Computed values

According to DFT (r2SCAN), tetragonal iron palladium boride Fe₄Pd₄B (I4/mmm) has a density of 9.18 g/cm³, an energy above competing phases of 181 meV/atom, a cohesive energy of 4.58 eV/atom and a states at Fermi level of 0.59 per eV per atom.